As measured, unstrained AlSb (zincblende, F-43m) has an electron mass of 0.39 m_e. With AM05, we obtain for wurtzite AlSb (space group P63mc) (+2.25% biaxial strain in the (0001) plane) a conduction-band effective mass of 0.15 m_0.

Calculations on Ca6As2Cl3Br3 (space group Pmmm) (-4.5% equibiaxial strain in (001), other strain components zero) with DFT-PBEsol yield a conduction-band effective mass of 0.32 m_0.

With DFT-r2SCAN, we obtain for zirconium silicate (space group P21/c) a conduction-band effective mass of 1.03 m_0.

With PBE+D3(BJ), we obtain for Al4PAs2Sb (space group R3m) a conduction-band effective mass of 0.35 m_0.

With DFT-r2SCAN, we obtain for lutetium tantalate (space group P-4m2) (remark: doubtful) a conduction-band effective mass of 0.73 m_0.

Calculations on Ge3Si3N8 (space group C2) ((010) in-plane biaxial strain of +2%) with DFT-PBEsol yield a conduction-band effective mass of 0.35 m_0.

Calculations on bismuth disulfide (space group C2/m) (under uniaxial strain of +1.6% in the [100] direction) with DFT-PBEsol yield a conduction-band effective mass of 0.35 m_0.

With DFT-r2SCAN, we obtain for AuSbS2 (space group R3m) (remark: doubtful: the gap is so narrow that the bands may be inverted) a conduction-band effective mass of 0.07 m_0.

With DFT-PBEsol, we obtain for InGa2AlO6 (space group Cm) a conduction-band effective mass of 0.26 m_0.

Calculations on gray selenium (Se) (ε = -2.25% along [11-20], all other strain components zero) with revPBE+D3 yield a conduction-band effective mass of 0.11 m_0.

With DFT-PBE, we obtain for Ge2N2O (space group Cmc21) (+1.5% biaxial strain in the (001) plane) a conduction-band effective mass of 0.30 m_0.

With WC, we obtain for a 2D slab of CdBiS2Cl a conduction-band effective mass of 0.20 m_0.

With DFT-PBE, we obtain for AuGaAsCl (space group I212121) (remark: doubtful: the gap is so narrow that the bands may be inverted) a conduction-band effective mass of 0.09 m_0.

With rSCAN, we obtain for Sc2InAlN4 (space group P4/mmm) a conduction-band effective mass of 0.34 m_0.

Calculations on In2GaAlAs3P (space group Cm) (+1.2% biaxial strain in the (001) plane) with DFT-PBEsol yield a conduction-band effective mass of 0.03 m_0.

In experiments on unstrained SiC (alpha, wurtzite, P63mc), the electron mass is 0.6 m_e (300 K). Calculations on 8H-SiC (space group P63mc) (+1.5% uniaxial strain along [11-20], other dimensions held) with DFT-r2SCAN yield a conduction-band effective mass of 0.38 m_0.